First-principles data

Crystal, Case, Method, Remark, Infrared band strength per cell for out-of-plane polarisation [km/mol]
clean silicon (100) surface with p(2×2) dimer buckling, "band of the umbrella of CH3 bonded to N (mixed with the antisymmetric deformation of CH3 bonded to Si; 2 modes per cell) at the reacting site after the step SiMe3(NMe2) → SiMe3* + NMe2*, cell area 1.2 nm²", r2SCAN+rVV10, "not checked against measurements; this method's intensities are noisy on Si and Ge, and weak ones by twofold or more; the product may have lower forms", 4.9
OH-terminated α-cristobalite SiO2(101) with 4.9 single Si-OH groups per nm², "band of the Si-O stretch of OH bonded to Si (the lower in wavenumber of 2 such; one mode per cell) at the reacting site after the step O-SiH2I* + H2O → O-SiH2(OH)* + HI (earlier: SiH2I2 binds at O-H and loses I as HI), cell area 1.6 nm²", rev-vdW-DF2, not checked against measurements; the product may have lower forms, 15